NaLaS2 [P63mc]
functional: r2SCAN+rVV10
calculated density: 3.67 g/cm^3
E_hull (compound itself excluded from the hull): 44 meV atom⁻¹
cohesive energy (E_coh): 4.97 eV atom⁻¹

MnThI6 [No. 146]
functional: r2SCAN+rVV10
calculated density: 5.31 g/cm^3
E_hull (compound itself excluded from the hull): 16 meV atom⁻¹
cohesive energy (E_coh): 3.48 eV atom⁻¹

Be6Nb2VN9 [P1]
functional: r²SCAN
calculated density: 4.10 g/cm^3
cohesive energy (E_coh): 5.72 eV atom⁻¹

Te2Se [C2]
functional: r2SCAN+rVV10
calculated density: 5.90 g/cm^3
E_hull (compound itself excluded from the hull): -9 meV atom⁻¹
cohesive energy (E_coh): 2.59 eV atom⁻¹

Mn2Os(CN)6 (manganese hexacyanoosmate(II)) [No. 162]
functional: r²SCAN
calculated density: 3.56 g/cm^3
E_hull (compound itself excluded from the hull): 130 meV atom⁻¹
cohesive energy (E_coh): 5.97 eV atom⁻¹

ZrP2O7 (zirconium pyrophosphate) [No. 148]
functional: r2SCAN+U
calculated density: 2.76 g/cm^3
expt.: ZrP2O7 (cubic, Pa-3): density 3.135 g/cm³

NiCu3 [No. 221]
functional: r²SCAN
calculated density: 9.30 g/cm^3
E_hull (compound itself excluded from the hull): 32 meV atom⁻¹
cohesive energy (E_coh): 4.05 eV atom⁻¹
N(E_F): 0.47 per eV per atom

K4Li2Cd2S5 [No. 119]
functional: r2SCAN+rVV10
calculated density: 3.00 g/cm^3
E_hull (compound itself excluded from the hull): 54 meV atom⁻¹
cohesive energy (E_coh): 3.13 eV atom⁻¹

rhombohedral silver bismuth selenide [No. 166]
functional: r2SCAN+rVV10
calculated density: 8.08 g/cm^3
E_hull (compound itself excluded from the hull): -10 meV atom⁻¹
cohesive energy (E_coh): 3.11 eV atom⁻¹
expt.: AgBiSe2 (P-3m1): density 7.95 g/cm³ (300 K, X-ray density)

Li3WO3F3 [No. 12]
functional: r2SCAN+rVV10
calculated density: 5.37 g/cm^3
E_hull (compound itself excluded from the hull): 51 meV atom⁻¹
cohesive energy (E_coh): 5.25 eV atom⁻¹

Ag3SO4 [P-3]
functional: r2SCAN+D4
calculated density: 6.25 g/cm^3
E_hull (compound itself excluded from the hull): 62 meV atom⁻¹

TiFe3Co4 [No. 123]
functional: r²SCAN
calculated density: 7.87 g/cm^3
E_hull (compound itself excluded from the hull): 26 meV atom⁻¹
cohesive energy (E_coh): 4.94 eV atom⁻¹
N(E_F): 0.36 per eV per atom

TaOsB [No. 62]
functional: GGA-PBE
calculated density: 16.73 g/cm^3
E_hull (compound itself excluded from the hull): 122 meV atom⁻¹
cohesive energy (E_coh): 8.03 eV atom⁻¹
N(E_F): 0.60 per eV per atom

double perovskite strontium aluminum tantalate
functional: r²SCAN
calculated density: 6.74 g/cm^3
E_hull (compound itself excluded from the hull): -60 meV atom⁻¹
cohesive energy (E_coh): 6.59 eV atom⁻¹

La2PHBr2 [No. 156], ISPIN = 1
functional: r2SCAN+rVV10
calculated density: 4.91 g/cm^3
cohesive energy (E_coh): 4.70 eV atom⁻¹

NiHg4 [No. 229], ISPIN = 1
functional: r2SCAN+rVV10
calculated density: 13.06 g/cm^3
cohesive energy (E_coh): 1.59 eV atom⁻¹
N(E_F): 0.266 per eV per atom